Calculated properties

| compound | system | method | remark | result |
|---|---|---|---|---|
| Cp(ads) → cyclo[CCHCHCHCH](ads) + H(ads) on the Ir(111) surface | - | harmonic transition-state theory on RPBE//rev-vdW-DF2 | - | decadic logarithm of the forward rate coefficient in s⁻¹ at 200 °C 2.2; decadic logarithm of the forward rate coefficient in s⁻¹ at 300 °C 4.2; decadic logarithm of the forward rate coefficient in s⁻¹ at 400 °C 5.6; log10 of the backward rate constant in site⁻¹ s⁻¹ at 300 °C and unit coverages 8.8 |
| cleavage of iodine from surface-bound SiI2N(CH3)2, with SiIN(CH3)2 and I both staying adsorbed, on tetragonal WSi2(112) terminated by silicon | - | harmonic transition-state theory on rev-vdW-DF2 | this method missed its lab check on barriers | decadic logarithm of the forward rate coefficient in s⁻¹ at 200 °C 12.0; decadic logarithm of the forward rate coefficient in s⁻¹ at 300 °C 12.1; decadic logarithm of the forward rate coefficient in s⁻¹ at 400 °C 12.1; log10 of the backward rate constant in site⁻¹ s⁻¹ at 300 °C and unit coverages 9.5 |
| Al(CH3)3_ads + MoBr4_ads → Al(CH3)3Br_ads + MoBr3_ads over Mo(110) | - | harmonic transition-state theory on RPBE//rev-vdW-DF2 | close to its periodic image, so may depend on the cell's size; only an estimate, as no saddle converged; a reactant or product has no intact minimum | log10 of the forward rate coefficient in s⁻¹ per surface site at 200 °C, for unit coverages of the reactants 7.6; log10 of the forward rate coefficient in s⁻¹ per surface site at 300 °C, for unit coverages of the reactants 8.6; log10 of the forward rate coefficient in s⁻¹ per surface site at 400 °C, for unit coverages of the reactants 9.2 |
| reaction Rh(cod)(Cp)* → Rh(Cp)* + cod* on Rh(111) precovered with 5.7 NH per nm² | 1.57 nm² cell, cod: 1,5-cyclooctadiene | harmonic transition-state theory on RPBE//rev-vdW-DF2 | DFT didn't follow the whole path; may be too fast, as any rise to the separated fragments isn't counted; the reactant is unbound in this method, so this means little | decadic logarithm of the forward rate coefficient in s⁻¹ at 200 °C -16.8; decadic logarithm of the forward rate coefficient in s⁻¹ at 300 °C -11.5; decadic logarithm of the forward rate coefficient in s⁻¹ at 400 °C -7.8 |